Calculated properties

(0001)-oriented Pt3AgSn4 surface [P-3m1, no. 164] by r2SCAN meta-GGA -> surface formation energy 0.7 J/m2
Ba3SrTe2Se2 [Pm], (10-1) surface by r²SCAN+rVV10 -> surface formation energy 0.4 J/m2
(010)-oriented Ca2MgScAlSiO8 surface [P21/m, no. 11] by r2SCAN meta-GGA -> surface formation energy 1.6 J/m2
(1-10)-oriented Sr4La5In5Ta2O24 surface [P-1, no. 2] by r2SCAN meta-GGA -> surface formation energy 1.2 J/m2
(211)-oriented Pb16HgZr15O48 surface [P1, no. 1] by r2SCAN meta-GGA -> surface formation energy 1.0 J/m2
(230)-oriented ZnBe3Se4 surface [Pmn21, no. 31] by r2SCAN meta-GGA -> surface formation energy 0.5 J/m2
(10-11)-oriented Pt3SbP5 surface [P3, no. 143] by r2SCAN meta-GGA (remark: may be polar) -> surface formation energy 1.3 J/m2
(10-14)-oriented SrLa3Al2Ir2O12 surface [R-3, no. 148] by r2SCAN meta-GGA -> surface formation energy 1.6 J/m2
InGaAs2 [I-42d], (116) surface by r2SCAN meta-GGA -> surface formation energy 0.8 J/m2
(110)-oriented MnAl3As4 surface [P-43m, no. 215] by r2SCAN meta-GGA -> surface formation energy 0.8 J/m2
(010)-oriented CdSiN2 surface [Pna21, no. 33] by r2SCAN meta-GGA -> surface formation energy 1.9 J/m2
(301)-oriented Ba3HfO5 surface [I4/mcm, no. 140] by r2SCAN meta-GGA (remark: may be polar) -> surface formation energy 0.6 J/m2